Computed values

| formula | space group | functional | remark | net magnetic moment μ [μB per atom] |
|---|---|---|---|---|
| Sr2ZnP2 | I4/mmm, no. 139 | r2SCAN | - | 0.0 |
| Zn3Ni2Mn4O12 | C2/c, no. 15 | r2SCAN+U | - | 0.5 |
| V5Sb4 | I4/m, no. 87 | r2SCAN | - | 0.6 |
| A15 Nb3Ir | - | r2SCAN | - | 0.0 |
| TmPdSn | P-62m, no. 189 | r2SCAN | 4f moments left out | 0.0 |
| Hf4ON | P21/c, no. 14 | r2SCAN | - | 0.0 |
| SrIrO4 | C2/c, no. 15 | r2SCAN | - | 0.0 |
| CuScSe2 | I-42d, no. 122 | r2SCAN+rVV10 | - | 0.0 |
| PdPtGe | P4/nmm, no. 129 | r2SCAN | - | 0.0 |
| SnVO4 | P2/c, no. 13 | HSE06 | - | 0.0 |
| RbNaPbO3 | C2/c | HSEsol | - | 0.0 |
| La12Ni6Zn | Im-3, no. 204 | r2SCAN | - | 0.0 |
| Y2GeTe | R-3m, no. 166 | r2SCAN | - | 0.0 |
| Ta4AlC3 MAX phase | - | OFR2 | - | 0.0 |
| CaMn3V4O12 | Im-3, no. 204 | r2SCAN | - | 0.9 |
| ZnBeO2 | Pna21, no. 33 | r2SCAN | - | 0.0 |